formula; symmetry; theory; ρ [g/cc]; electronic DOS g(E_F) [per eV per atom]
Lu2NiRu; Fm-3m; DFT-PBEsol; 12.13; 0.49